crystal; symmetry; system; functional; remark; result
ZrSn2S4Se2; P3m1; +1.5% uniaxial strain along [11-20]; MACE-MPA-0+D3(BJ) (machine-learned potential); without LO-TO splitting; ω_max(Γ) 332 cm⁻¹
tetragonal ScAgO; P4/nmm; -; DFT (r2SCAN); -; "second-order elastic constant C33 107.6 GPa; second-order elastic constant C44 14.74 GPa; Poisson's ratio (Voigt–Reuss–Hill average) 0.334; polycrystalline longitudinal sound velocity 4.642 km s⁻¹; v_t (polycrystal) 2.319 km s⁻¹; θ_D^el 309.1 K"
tetragonal Mg2ZrPt3; P4/mmm; keeping the Mg2TaPt3 lattice; hybrid DFT (HSE06); -; density of electronic states g(E) within roughly 0.2 eV on either side of the Fermi level 0.328 states/eV per atom
hexagonal ordered Cs2NaP0.5As0.5; P-6m2; -; HSEsol; -; theoretical lowest direct bandgap 0.897 eV
monoclinic MnFeNi10; C2/m; -; DFT (r2SCAN); -; magnetic moment 1.14 μ_B/atom
cubic TiCrNiAl; F-43m; uniaxially strained by +2.4% along [001], zero transverse strain; DFT (r2SCAN); without LO-TO splitting; ω_max(Γ) 311 cm⁻¹
rhombohedral MgLu2CoO6; R-3; -; PBEsol+U; doubtful: the run may have ended in a false, metastable or unconverged electronic or spin state; magnetic moment 0.30 μ_B/atom
PdB3; P-6m2; -; DFT-PBEsol; -; bulk resistivity at room temperature 17.1 uOhm cm
trigonal VReS3Te; P3m1; -; r2SCAN+D3(BJ); -; theoretical VBM–CBM gap 0.00 eV
tetragonal GaAl2BN4; I-4; 4 GPa; DFT (r2SCAN); -; "lowest q = 0 optical phonon frequency ν_opt (minus sign if imaginary) 292.5 cm⁻¹; average lattice thermal conductivity at 300 K 81.86 W/m·K; basal-plane (⊥ c) lattice thermal conductivity at T = 300 K 85.50 W/m·K; lattice thermal conductivity in the c direction at 300 K 74.57 W/m·K; average lattice thermal conductivity of the isotopically pure crystal at 300 K 87.47 W/m·K"
rhombohedral ordered Mg0.5Cd0.5S; R3m; -; CHGNet 0.3.0 (machine-learned potential); -; atomic volume 24.7 A^3/atom
monoclinic ordered Sc0.75Al0.25N; C2/m; -; HSEsol; -; theoretical lowest direct bandgap 2.380 eV